Simulation summary

compound; symmetry; method; result; measured
hexagonal CoO; P63mc; r2SCAN+U; formation energy -1.23 eV per atom; CoO (Fm-3m): formation enthalpy -56.9 kcal/mol, or -1.23 eV/atom (298 K)
CsTlAg2Se2; P21/m; HSE06; computed band gap 1.70 eV; -
9R-BaMnO3; -; HSE06; computed band gap 3.62 eV; -
monoclinic LaCuS2; P21/c; r2SCAN; "shear modulus 39 GPa; Young's modulus 98 GPa"; -
monoclinic TaCo2B; P21/c; r2SCAN; computed band gap 0.00 eV; -
orthorhombic perovskite EuHfO3; -; r2SCAN; volume 13.5 Å³ per atom; -
monoclinic Ba4Bi2S; P21/c; PBE; formation energy -1.25 eV per atom; -
monoclinic Ba3MgSi2; P21/m; PBE; volume 33.1 Å³ per atom; -